Computed values

Cl-Si(100)(2×1) with one Si-Cl bond on each dimer atom, recoil ejection of Cl from the surface, kick 50° from the outward normal at a random open azimuth to the Cl atom, which has 1 Cl-Si bond to the surface and is outermost, 1.18 nm² cell at 0 K by DFT-r2SCAN -> length of its Cl-Si bond to the surface (before the kick) 2.06 Å, Bader charge of the kicked Cl (before the kick) -0.73 e